Simulation summary

| Crystal | Case | Theory | Remark | ¹⁷O quadrupole coupling constant (C_Q) [MHz] | Quadrupole asymmetry parameter η |
|---|---|---|---|---|---|
| low-density amorphous structure of InGaZnO4 at 5.24 grams per cubic centimetre | O atom (bonded to 3 In; 3.46 Å from the defect) at interstitial H (charge -1; as a hydroxyl; nearest metals Zn at 2.5 Å, In at 2.5 Å, In at 2.6 Å, Zn at 2.6 Å and In at 3.6 Å) | DFT-r2SCAN | such values missed their lab check; a learned potential made the glass; metals trap two of the electrons, and in HSE06 such forms are almost never as stable as charge +1; includes a lasting rearrangement of the glass | 5.71 | 0.17 |